r²SCAN with semicore states predicts that an O atom (bonded to 2 Ga and 1 Zn at 1.85 to 2.00 Å) in InGaZnO4 in a low-density amorphous state at 4.75 g/cm³ (no defects, quench #6) (remark: such values missed their lab check; a learned potential made the glass) has an electric quadrupole coupling constant C_Q of the O-17 nucleus of 4.80 MHz.